DFT results

| Compound | Symmetry | Case | Theory | Theoretical band gap [eV] | lab value |
|---|---|---|---|---|---|
| Mg$_3$RhAg$_2$ intermetallic | P4/mmm, No. 123 | - | hybrid DFT (HSE06) | 0.00 | - |
| pyrite-type SnO$_2$ | - | +2.25% [110]/[001] shear strain | DFT (PBEsol) | 0.81 | unstrained SnO2 (rutile, P42/mnm): band gap 3.59 eV (direct forbidden) |
| LaBiO$_2$Se | P2$_1$/m, No. 11 | uniaxial [001] strain of -1.5% | DD-r2SCANH | 3.52 | - |
| In$_3$GaSe$_2$S$_2$ | Cm, No. 8 | at 3 gigapascals | B1WC | 1.49 | - |
| RuPt$_2$Li intermetallic | P4/mmm, No. 123 | - | WC | 0.00 | - |
| Na2HfTeO6 | R-3 | - | SCAN | 3.63 | - |
| Y$_2$Sc$_3$In$_2$N$_7$ (yttrium scandium indium nitride) | R3m, No. 160 | -4.5% biaxial strain in (0001), no Poisson relaxation | DD-PBE0 | 1.09 | - |
| MgSc$_2$Ru intermetallic | P4/mmm, No. 123 | - | SCAN | 0.00 | - |
| Mo$_3$TaSe$_6$Te$_2$ | P2/m, No. 10 | - | r2SCAN+rVV10 | 0.00 | - |
| Hf$_3$GeO$_8$ | P-43m, No. 215 | - | DFT (PBEsol) | 4.35 | - |
| MgAg$_2$Cu intermetallic | I4/mmm, No. 139 | under biaxial strain of +2.4% in the (110) plane | HSE12s | 0.00 | - |
| Ba$_4$SSe$_3$ | Pmmm, No. 47 | - | rMS-RPBEl | 2.48 | - |